DFT results

compound; case; method; remark; result
amorphous HfO2 film on amorphous SiO2; "Si atom (bonded to 3 O at 1.69 to 1.78 Å; 1.5 Å from the defect's centre; 2.1 Å into the amorphous SiO2 from the interface) at an O vacancy (charge -1; spin moment 1 μB; 3.1 Å into the amorphous SiO2 from the interface) in a stack"; PBEsol ΔSCF on HSE06 geometries; "atoms' shifts narrowly missed their lab check; one small model of the interface; the mean of any spin-split line; the frozen core made Si's shifts 12% too large in test molecules; not converged with the cell's size"; Si 2p XPS peak shift toward higher binding energy from the average position inside the amorphous SiO2 before the defect is introduced -1.96 eV
SiO2-on-Si3N4 structure; "Si atom (bonded to 3 N at 1.83 to 1.91 Å; 0.0 Å from the defect's centre; 6.9 Å into the amorphous Si3N4 from the interface) at a Si dangling bond (backed by three N) (charge -1; 6.9 Å into the amorphous Si3N4 from the interface) in a stack"; HSE06 ΔSCF; "atoms' shifts narrowly missed their lab check; one small model of the interface; the frozen core made Si's shifts 12% too large in test molecules"; XPS binding-energy shift of Si 2p from the same atom's defect-free value -1.94 eV
nitrided SiO2 on Si(001); "Si atom (bonded to 1 N at 1.71 Å, 1 H at 1.81 Å and 2 Si at 2.32 to 2.37 Å; 2.0 Å from the defect's centre; 1.3 Å into the Si from the interface) at a regular Si-Si bond with added F (charge +1; 1.2 Å into the Si from the interface) in a stack"; HSE06 ΔSCF; "atoms' shifts narrowly missed their lab check; one small model of the interface; the frozen core made Si's shifts 12% too large in test molecules"; XPS binding-energy shift of Si 2p from the same atom's defect-free value 1.32 eV
SiO2/4H-SiC stack with (0001) and (000-1) interfaces (model 2); "Si atom (bonded to 4 C at 1.80 to 1.91 Å; 1.8 Å from the defect's centre; 1.4 Å into the 4H-SiC from the interface at the C face (000-1) of 4H-SiC) at a C dangling bond (backed by three Si) (charge -1; 0.8 Å into the 4H-SiC from the interface at the C face (000-1) of 4H-SiC) in a stack"; r2SCAN ΔSCF on HSE06 geometries; "atoms' shifts narrowly missed their lab check; one small model of the interface; the frozen core made Si's shifts 12% too large in test molecules"; XPS binding-energy shift of Si 2p from the same atom's defect-free value -0.94 eV
ZrO2/SiO2 on Si(001); "Si atom (bonded to 4 O at 1.60 to 1.67 Å; 2.6 Å into the amorphous SiO2 from the SiO2/ZrO2 interface nearest the channel's lower face) in a stack"; HSE06 ΔSCF; "atoms' shifts narrowly missed their lab check; one small model of the interface; the frozen core made Si's shifts 12% too large in test molecules; includes this model's interface dipole"; silicon 2p binding energy minus its average over the interior of the Si layer 4.58 eV
Si; B substitutional next to a F interstitial, charge 0, atom: Si with 1 F at 1.77 Å, 1 B at 2.01 Å and 2 Si at 2.37 Å, 1.8 Å from the defect; r2SCAN ΔSCF; "such values missed their lab check; one k-point can split like atoms by about 0.3 eV; the frozen core may make Si's shifts 10 to 20% too large"; "binding-energy shift of the Si 2p photoemission peak from its position in the defect-free material 1.23 eV; initial-state contribution to the Si 2p core-level shift relative to the perfect crystal 1.03 eV; final-state term of the Si 2p CLS (referenced to the defect-free bulk) 0.20 eV"
Si4O5N2/Si(001) interface; "Si atom (bonded to 1 F at 1.58 Å, 1 O at 1.61 Å and 2 N at 1.72 to 1.76 Å; bonded to the added F; 1.8 Å into the amorphous Si4O5N2 from the interface) at a Si dangling bond (backed by two N and one O) with added F (charge 0; 2.4 Å into the amorphous Si4O5N2 from the interface) in a stack"; PBEsol ΔSCF on HSE06 geometries; "atoms' shifts narrowly missed their lab check; one small model of the interface; the frozen core made Si's shifts 12% too large in test molecules; includes this model's interface dipole"; "Si 2p XPS chemical shift from the mean binding energy inside the defect-free silicon 3.28 eV; Si 2p ΔBE (initial-state part, ref. mean BE inside the Si without the defect) 1.56 eV; final-state contribution to the Si 2p core-level shift relative to the mean line inside defect-free Si 1.72 eV"
SiO2 on InGaZnO4 (both amorphous, model 2); "Si atom (bonded to 4 O at 1.60 to 1.65 Å; 0.5 Å into the amorphous SiO2 from the interface) in a stack"; PBEsol ΔSCF on HSE06 geometries; "atoms' shifts narrowly missed their lab check; one small model of the interface; the frozen core made Si's shifts 12% too large in test molecules"; "EB − ⟨EB⟩ for Si 2p (average taken inside the amorphous SiO2) -0.65 eV; Si 2p XPS shift (initial-state part, referenced to the average peak position inside the amorphous SiO2 film) -0.19 eV; screening contribution to the Si 2p binding energy shift relative to the average in the amorphous SiO2 interior -0.46 eV"